Computed values

regular O site near the SiO2/Si(110) interface, 1.0 Å into the amorphous SiO2 from interface 2, total charge +1, reaction: H in a bond of the channel → H on the interface's O by r2SCAN + transition-state theory with a kT/h prefactor (remark: one path at one site in one model; not checked against measurements) -> log10 of the zero-point-corrected forward rate per second (at 125 °C) -5.8, log10 of the zero-point-corrected forward rate per second (at 400 °C) 2.1, log10 of the zero-point-corrected reverse rate per second (at 125 °C) -4.7, log10 of the zero-point-corrected reverse rate per second (at 400 °C) 2.7
near-interface Ge dangling bond with three O back-bonds at GeO2/Ge(001), 3.7 Å into the amorphous GeO2 from interface 2, total charge 0, reaction: Ge• + HF → Ge-F + H by HISS + transition-state theory with a kT/h prefactor (remark: one path at one site in one model; the path isn't fully converged; not checked against measurements) -> log10 of the zero-point-corrected forward rate per second (at 125 °C) -8.5, log10 of the zero-point-corrected forward rate per second (at 400 °C) 0.5, log10 of the zero-point-corrected reverse rate per second (at 125 °C) 2.1, log10 of the zero-point-corrected reverse rate per second (at 400 °C) 6.8
dangling bond of N3≡Ga• type near the SiO2 interface with both polar faces of Al0.25Ga0.75N, 0.6 Å into the Al0.25Ga0.75N from interface 1, the metal face, (0001), of Al0.25Ga0.75N against SiO2, total charge 0, reaction: among the atoms of Ga• + H2S, a step that breaks Ga-O and S-H and forms Al-S, Ga-O and O-H by LC-ωPBE + transition-state theory with a kT/h prefactor (remark: one path at one site in one model; a more direct path may be much lower; more than one step, with one saddle converged; not checked against measurements) -> log10 of the zero-point-corrected forward rate per second (at 125 °C) -2.6, log10 of the zero-point-corrected forward rate per second (at 400 °C) 3.9, log10 of the zero-point-corrected reverse rate per second (at 125 °C) -2.5, log10 of the zero-point-corrected reverse rate per second (at 400 °C) 4.0
an O vacancy near the interface of Al2O3 on cation-terminated In0.5Ga0.5As(001), 1.0 Å into the amorphous Al2O3 from interface 1, the upper cation-terminated (001) face of In0.5Ga0.5As against Al2O3, total charge 0, reaction: the O vacancy + H2 → 2 H on its cations by HSE06 + transition-state theory with a kT/h prefactor (remark: one path at one site in one model; not checked against measurements) -> log10 of the zero-point-corrected forward rate per second (at 125 °C) 8.6, log10 of the zero-point-corrected forward rate per second (at 400 °C) 10.6, log10 of the zero-point-corrected reverse rate per second (at 125 °C) -7.7, log10 of the zero-point-corrected reverse rate per second (at 400 °C) 1.0
threefold-coordinated Ge with two Si and one Ge neighbours and an unpaired dangling bond, near SiO2 on relaxed Si0.5Ge0.5(001), 0.5 Å into the Si0.5Ge0.5 from interface 2, total charge 0, reaction: Ge• + H2O → Ge-OH + H by r2SCAN + transition-state theory with a kT/h prefactor (remark: one path at one site in one model; the released atom ends up bonded, not free; not checked against measurements) -> log10 of the zero-point-corrected forward rate per second (at 125 °C) 0.6, log10 of the zero-point-corrected forward rate per second (at 400 °C) 5.8, log10 of the zero-point-corrected reverse rate per second (at 125 °C) 3.1, log10 of the zero-point-corrected reverse rate per second (at 400 °C) 7.4
Si dangling bond back-bonded to three Si atoms near the HfSiO4/Si(001) interface, 0.6 Å into the Si from interface 1, the upper (001) face of Si against HfSiO4, total charge +1, reaction: Si-H + H in a bond of the channel → bare Si + H2 by HISS + transition-state theory with a kT/h prefactor (remark: one path at one site in one model; the H2 is bound to the site; the reactants have a lower arrangement; the same calculation in HSE06 missed its lab check) -> log10 of the zero-point-corrected forward rate per second (at 125 °C) 2.2, log10 of the zero-point-corrected forward rate per second (at 400 °C) 6.8
an O vacancy near the interface of SiO2 on the polar faces of 4H-SiC (model 3), 0.6 Å into the amorphous SiO2 from interface 2, the C face, (000-1), of 4H-SiC against SiO2, total charge 0, reaction: Si-C + H2O → Si-OH + H-C by HSE06 + transition-state theory with a kT/h prefactor (remark: one path at one site in one model; the bonds that change differ from those named; may include a change elsewhere in the stack; not checked against measurements) -> log10 of the zero-point-corrected forward rate per second (at 125 °C) -24.3, log10 of the zero-point-corrected forward rate per second (at 400 °C) -8.9, log10 of the zero-point-corrected reverse rate per second (at 125 °C) -25.7, log10 of the zero-point-corrected reverse rate per second (at 400 °C) -9.7